Calculated properties

TiReSi in P-62m, +3% uniaxial strain along [0001] | r²SCAN (remark: without LO-TO splitting) | highest Γ-point phonon frequency 475 cm^-1
Si3Ge5 in P-43m, No. 215 | GFN1-xTB (tight binding) (remark: without LO-TO splitting) | highest Γ-point phonon frequency 327 cm^-1
Zn3MgO4 in I-42m, No. 121 | PET-OMat-S+D3(BJ) (machine-learned potential) (remark: without LO-TO splitting) | highest Γ-point phonon frequency 539 cm^-1
HgCdSe2 in P-4m2, No. 115, (001) in-plane biaxial strain of -1% | Stillinger-Weber (force field) (remark: without LO-TO splitting) | highest Γ-point phonon frequency 245 cm^-1